Computed values

1. OH-terminated α-cristobalite SiO₂(101) with 4.9 single Si-OH groups per nm², band of the O-H stretch of hydrogen-bonded OH bonded to Si (2 modes per cell) at the reacting site before the step O-Hf(C5H5)(OH)2* + H2O → O-Hf(OH)3* + CpH (earlier: HfCp(NMe2)3 binds at O-H and loses NMe2 as HNMe2, then H2O replaces the grafted group's NMe2 with OH, releasing HNMe2 (twice)), 1.6 nm² cell: PBEsol (remark: not checked against measurements) IR intensity per cell from the dynamic dipole normal to the surface 390 km/mol